Computed values

compound; symmetry; case; functional; remark; result
ordered Mg₀.₇₅Zn₀.₂₅Se₀.₆₂₅S₀.₁₂₅Te₀.₂₅; Fmm2, No. 42; -; HSE; -; average distance between S and its 4 nearest neighbours 2.480 Å
AlFeLi₂O₄; Pmn2₁, No. 31; neutral Fe on the Al site (Fe_Al), 32-atom supercell; HSE; -; "theoretical largest gap near E_F 3.756 eV; theoretical E_gap (HOMO-LUMO) 3.756 eV; net spin magnetic moment per cell 25 μB; largest on-site spin moment 4.150 μB"
ordered ZrAuAl₀.₅Ga₀.₅; P4̄m2, No. 115; -; HSE; -; "ρ 9.072 g/cm³; avg. NN distance r_NN 2.711 Å; average distance between Ga and its 4 nearest neighbours 2.726 Å; average distance between Al and its 4 nearest neighbours 2.703 Å"
Al₅InAs₆; R3, No. 146; neutral interstitial In (Inᵢ), 24-atom supercell; PBEsol+D3; doubtful; "net spin magnetic moment per cell 0.000 μB; largest on-site spin moment 0.000 μB"
B₈N₃P₄As; Pmm2, No. 25; neutral B on the As site (B_As), 64-atom host supercell, chemical potentials taken from the elemental phases; LDA; doubtful: it includes the strain energy of another functional's geometry; ΔE_f 0.40 eV
Zn3Al; P4/mmm; (110) surface, 11.8 Å film; mBEEF; doubtful: it includes the strain energy of another functional's geometry; specific surface energy 1.05 J/m^2
Nb₄N₅; I4/m, No. 87; P substitutional on N (P_N) (4-fold site), 5% P-doped; vdW-DF; -; density of states within about 0.4 eV of the Fermi energy 0.293 states/eV per atom
InNi₅V; P4/mmm, No. 123; Zn substitutional on Ni (Zn_Ni) (10-fold site), 1 of 20 replaced; GGA-PBEsol; -; substitution energy 0.48 eV